Simulation summary

With hybrid DFT (HSE06), we obtain for a nearest-neighbor Hf(Ge)–N(O) pair in quartz-type germanium dioxide (remark: shallow levels aren't counted) a minimum stable defect charge q of -1 e.
Calculations on Cr(In) in brownmillerite barium indate (4b site (0.25, 0.56, 0.03)) with r2SCAN with HSE06 band edges (remark: further charges may be stable) yield a (+3/+2) charge transition level above the VBM of 0.18 eV, a (+3/+2) charge transition level below the CBM of 2.00 eV, a (+2/+1) charge transition level above the VBM of 1.22 eV and a (+2/+1) charge transition level below the CBM of 0.97 eV.
With r2SCAN+rVV10 with HSE06 band edges, we obtain for v(Tl) in Ta₂Cu₃Tl₃S₈ (#5) (2a site at (0, 0, 0)) a (0/-1) charge transition level above the VBM of 0.07 eV and a (0/-1) charge transition level below the CBM of 2.55 eV.
With DD-RSH-CAM, we obtain for W(Ta) in Ta₄Ag₂O₁₁ (#167) (6b site (0, 0, 0)) a (+1/0) charge transition level above the VBM of 3.58 eV, a (+1/0) charge transition level below the CBM of 1.51 eV, a (0/-1) charge transition level above the VBM of 3.88 eV, a (0/-1) charge transition level below the CBM of 1.22 eV, a (-1/-2) charge transition level above the VBM of 4.40 eV and a (-1/-2) charge transition level below the CBM of 0.69 eV.
With RPA+ on HSE06's orbitals, we obtain for Ge hopping between interstitial positions in indium phosphide (InP) (charge state +2) an activation energy for 3D migration of 1.27 eV.
With r2SCAN+rVV10, we obtain for the (001) surface of Cs3SbS4·H2O (P21/c) (ending in Cs over S) a mean tensile surface stress (τ_11 + τ_22)/2 of 0.1 N/m.
With r2SCAN+rVV10 with HSE06 band edges, we obtain for interstitial H in AgCu2TaSe4 (P-42m) (in the growth that favours it most) a defect formation energy at mid-gap of 2.05 eV.
With hybrid DFT (HSE06), we obtain for Se(As) in Cd₂SiAs₄ (#62) (on the 4c site with fractional coordinates (0.1, 0.25, 0.96)) (remark: further charges may be stable) a (+1/0) charge transition level above the VBM of 0.76 eV and a (+1/0) charge transition level below the CBM of 0.02 eV.
With r2SCAN+rVV10 with HSE06 band edges, we obtain for Ge(P) in Sr₅P₈ (#12) (most favourable growth environment for this defect, position 4i, (x, y, z) = (0.45, 0, 0.34)) (remark: further charges may be stable) a formation energy (charge +1, Fermi level at VBM) of 0.46 eV and a formation energy (charge -1, Fermi level at VBM) of 0.94 eV.
Calculations on a (121)-oriented orthoferrite TmFeO₃ surface (O termination above 2 O, O and O) with r2SCAN+U yield a change in distance of the outermost O atoms from the slab midplane on relaxation of -0.08 Å.
With r2SCAN with HSE06 band edges, we obtain for Hᵢ in Bi₂P₄O₁₃ (#15) (in the growth limit that most favours this defect) a formation energy (charge +1, Fermi level at VBM) of -2.05 eV, a formation energy (charge 0, Fermi level at VBM) of 2.45 eV and a formation energy (charge -1, Fermi level at VBM) of 5.96 eV.
Calculations on Si(Al) in AlZnAsSe (#160) (in the growth limit that most favours this defect) with r2SCAN with HSE06 band edges (remark: further charges may be stable) yield a formation energy (charge +1, Fermi level at VBM) of -0.73 eV and a formation energy (charge -1, Fermi level at VBM) of 4.12 eV.
Calculations on the (100) surface of silver indium tungstate (AgInW₂O₈) (#13) (half a layer of Ag termination above O) with DFT (r2SCAN) yield a computed forbidden gap width at the crystal surface of 2.41 eV.
With r2SCAN with HSE06 band edges, we obtain for F(O) in PdZnLa₂O₆ (#14) (reduced coordinates (0.34, 0.21, 0.05), position 4e) a zero-phonon line for hole capture in charge state 0 of 2.14 eV, a reorganization energy for hole capture by the q = 0 defect of 0.70 eV, an average phonon energy for hole capture in charge state 0 of 47 meV, a lower-bound estimate of the Huang–Rhys parameter S for hole trapping in charge state 0 of 14.8, a classical barrier height E_b for nonradiative h⁺ capture at q = 0 of 0.74 eV and an emission maximum assuming radiative hole capture by a center of charge 0 of 1.44 eV.
Calculations on Mg(In) in GaInO₃ II with hybrid DFT (HSE06) yield a (0/-1) charge transition level above the VBM of 0.77 eV and a (0/-1) charge transition level below the CBM of 2.51 eV.
Calculations on a (111̄)-oriented MnSe₂O₅ surface (#15) (O termination above Se, from the bulk band edges) with r2SCAN+U yield an ionization energy of 5.5 eV.
With r2SCAN+U, we obtain for a substitutionally disordered alloy of V₀.₂₅Sn₀.₇₅O₂ (#136) an avg. NN spacing (V–O) of 1.97 Å and an avg. NN spacing (Sn–O) of 2.06 Å.
With DFT (r2SCAN), we obtain for a (101̄0)-oriented GaNbTaC surface (#186) (Ga (out of TaNbGa) termination above TaNb (out of TaNbGa) and 2 C) a mean tensile surface stress (τ_11 + τ_22)/2 of 1.8 N/m.
Calculations on v(Zn) in ZnMgSe₂ (#8) (2a site at (0.75, 0, 0.25)) with r2SCAN+rVV10 with HSE06 band edges yield a free-to-bound emission linewidth at 300 K (electron capture in charge state -1) of 0.38 eV.
With hybrid DFT (HSE06), we obtain for v(S) in Ge₂P₂S₆ (#7) (2a site at (0.97, 0.23, 0.55)) (remark: further charges may be stable) a (+2/+1) charge transition level above the VBM of 0.20 eV, a (+2/+1) charge transition level below the CBM of 2.69 eV, a (+1/0) charge transition level above the VBM of 0.22 eV, a (+1/0) charge transition level below the CBM of 2.67 eV, a (0/-1) charge transition level above the VBM of 2.44 eV and a (0/-1) charge transition level below the CBM of 0.45 eV.
Calculations on a (010)-oriented triclinic silver dimolybdate surface (2 O termination above O, from the bulk band edges) with hybrid DFT (HSE06) yield an ionization energy of 6.8 eV.
With hybrid DFT (HSE06), we obtain for Nb(U) in UMgSr₂O₆ (#14) a (+1/-1) charge transition level above the VBM of 1.02 eV and a (+1/-1) charge transition level below the CBM of 3.01 eV.
With r2SCAN with HSE06 band edges, we obtain for B(Si) in silicon pyrophosphate (SiP₂O₇) (#176) (remark: further charges may be stable) a ZPL (e⁻ capture at q = 0) of 5.87 eV, a reorganization energy for electron capture by the q = 0 defect of 1.15 eV, a mean energy of the phonons coupled to electron capture by a center of charge 0 of 107 meV, a classical barrier for nonradiative electron capture in the 0 charge state of 4.82 eV, a photoluminescence peak energy for radiative recombination of a conduction-band electron with the defect in charge state 0 of 4.71 eV and a free-to-bound emission linewidth at 300 K (electron capture in charge state 0) of 0.84 eV.
With DFT (r2SCAN), we obtain for v(B)⁰ in WHoB₄ (#55) (Wyck. 4h, x/a = 0.11, y/b = 0.55, z/c = 0.5, B-rich chemical potentials) an unrelaxed formation energy E_f of 3.78 eV.
Calculations on a (101)-oriented ZnMgO₂ surface (#122) (half a layer of O termination above Mg, O and Zn) with DFT (r2SCAN) yield a change in distance of the outermost O atoms from the slab midplane on relaxation of -0.21 Å.
With r2SCAN+rVV10 with HSE06 band edges, we obtain for P(In) in GaIn₇P₈ (#216) (at (0, 0, 0) on Wyckoff site 4a, growth optimized to form this defect) (remark: further charges may be stable) a defect formation energy at mid-gap of 1.19 eV.
With hybrid DFT (HSE06), we obtain for a (101̄0)-oriented NiMgBaF₆ surface (#163) (half a layer of Ba₂F₄ termination above MgNi, from the bulk band edges) an E_vac − E_CBM of 0.9 eV.
Calculations on a substitutionally disordered alloy of Cu₃AsS₃Se (#121) with DFT (r2SCAN) yield an alloy mixing energy E_mix of 5.4 meV atom⁻¹, a solid-solution interaction parameter W of 0.058 eV per shared site, a calculated density of 4.84 g/cm^3 and an excess volume over the linear Vegard interpolation between end members of 0.0 %.
Calculations on Ag(Ga) in chalcopyrite silver gallium sulfide (#122) with hybrid DFT (HSE06) (remark: further charges may be stable) yield a zero-phonon line for hole capture in charge state -2 of 1.17 eV, a reorganization energy for hole capture by the q = -2 defect of 0.16 eV, an emission maximum assuming radiative hole capture by a center of charge -2 of 1.02 eV and an emission FWHM at 300 K for hole capture in charge state -2 of 0.21 eV.
With DFT (r2SCAN), we obtain for a nearest-neighbor N(As)–Se(As) pair in gallium arsenide (GaAs) (remark: the host may rearrange around N_As–Se_As(-1)) a (+1/-1) charge transition level above the VBM of 1.07 eV.
With r2SCAN+rVV10 with HSE06 band edges, we obtain for Ba(In) in In₂BaSe₄ (#70) (Wyck. 32h, x/a = 0.09, y/b = 0.3, z/c = 0.25, allowed chemical potentials that minimize the defect's E_f) (remark: further charges may be stable) a defect formation energy at mid-gap of 1.79 eV.
With r2SCAN+rVV10, we obtain for a (010)-oriented Ba₃As₄ surface (#43) (BaAs termination above BaAs₂) a change in distance of the outermost As atoms from the slab midplane on relaxation of -0.05 Å and a change in distance of the outermost Ba atoms from the slab midplane on relaxation of -0.03 Å.